Calculated properties

Q: What does transition-state theory on HSE06-D3(BJ)//r²SCAN+rVV10 give for the reaction O-H* + InMe3 → O-InMe2* + CH4 (InMe3 = trimethylindium) at a full inhibitor layer of aniline (bound by aniline + OH* → C6H6N* + H2O; 4.2 per nm²) on amorphous HfO₂ with 6.7×10¹⁴ OH/cm² (1.19 nm² cell, gas at 10 Pa) (remark: not checked against measurements; one patch of a glass that a learned potential made; with estimated vibrations)?
A: The log10 of the net rate per site in s⁻¹ at 150 °C, ignoring competing reactions is -13.9, the log10 of the net rate per site in s⁻¹ at 250 °C, ignoring competing reactions is -11.8 and the log10 of the net rate per site in s⁻¹ at 350 °C, ignoring competing reactions is -10.4.